According to r²SCAN, a Zn atom (bonded to 4 O; 3.54 Å from the defect) at interstitial H (charge -1; as H on metal; nearest metals Zn at 1.6 Å, In at 1.9 Å, Zn at 2.4 Å, Zn at 3.1 Å and Zn at 3.4 Å) in non-crystalline In-Zn oxide of metal composition In:Zn = 1:3 (remark: not checked against measurements; a learned potential made the glass; usually not the lowest form at this charge; without the cell's charged background, about 0.2 eV higher per unit of positive charge; with the core hole its sign may differ) has an initial-state Zn 1s binding energy relative to the average for zinc in the defect-free film of 0.26 eV and a Zn 1s binding energy shift without final-state effects, relative to the same atom in the absence of the defect of 0.08 eV.